Computed values

According to r2SCAN+U+rVV10, Cl4 H1 V1 [No. 15] has an electron effective mass at 20° from [10−1] of 5.1 m0 and an electron effective mass at 14° from [101] of 37 m0.

According to r2SCAN+rVV10, C28H34CdN6O10 [No. 2] has an effective electron mass at 3° to the b* axis of 12 m0 and an electron effective mass at 20° from [101] of 29 m0.

At the r2SCAN+rVV10 level, C10H15ClN4O2S [No. 2] shows a me*[100] of 2.9 m0 and an effective electron mass at 7° to the b* axis of 36 m0.

At the r2SCAN+U level, La3CoAl2O9 [P-3m1] shows an effective mass of conduction electrons within the a–b plane of 1.7 m0 and an electron effective mass along c of 3.1 m0.

According to r2SCAN+rVV10, Ba1 F8 Sb2 [No. 12] has an electron effective mass at 11° from the normal to the bc plane of 0.77 m0, an electron effective mass at 11° from the c axis of 0.78 m0 and an electron mass parallel to the b-axis of 2.2 m0.

According to r2SCAN+rVV10, C12H18CdN2O6 [No. 15] has a [101]-direction electron mass of 2.5 m0.

At the r2SCAN+rVV10 level, C18H12N2O2Pt [P21/c] shows an electron mass parallel to the b-axis of 8.1 m0, a me* at 11° from a of 8.7 m0 and an electron m* at 11° relative to the a–b plane normal of 16 m0.

At the r²SCAN level, Ba4 O9 Ta2 [No. 165] shows an effective mass of conduction electrons within the a–b plane of 4.4 m0 and an electron effective mass along c of 0.59 m0.

At the r2SCAN+U+rVV10 level, Cl1 Fe1 O1 [No. 59] shows a me*[100] of 0.97 m0.

According to r²SCAN, B9 Ba3 O18 Sc1 [No. 176] has an effective mass of conduction electrons within the a–b plane of 17 m0.

According to r2SCAN+rVV10, Bi2 Br2 Mg1 Mn1 Se4 [No. 12] has an electron mass parallel to the b-axis of 0.20 m0, an electron m* at 24° relative to the a–b plane normal of 0.57 m0 and an electron effective mass at 13° from [10−1] of 1.4 m0.

According to r2SCAN+rVV10, Li2SnSe3·7H2O [No. 2] has an electron effective mass at 3° from [1−1−1] of 0.33 m0, an electron effective mass at 25° from [101] of 0.56 m0 and an electron effective mass at 6° from [11−1] of 5.7 m0.

At the r2SCAN+rVV10 level, As1 Au1 Ba2 [No. 160] shows an effective mass of conduction electrons within the a–b plane of 0.43 m0 and an electron effective mass along c of 0.55 m0.

According to r2SCAN+rVV10, Cl10 Eu1 Sr4 [No. 139] has an effective mass of conduction electrons within the a–b plane of 0.66 m0 and an electron effective mass along c of 8.8 m0.

According to r2SCAN+rVV10, Cs2BaPaSe4 [P2/m] has an electron mass parallel to the b-axis of 3.1 m0, an electron effective mass at 4° from [101] of 3.2 m0 and an electron effective mass at 2° from [10−1] of 9.8 m0.

According to r²SCAN, C4 Cd3 O12 Tl1 [No. 155] has an effective mass of conduction electrons within the a–b plane of 6.0 m0 and an electron effective mass along c of 14 m0.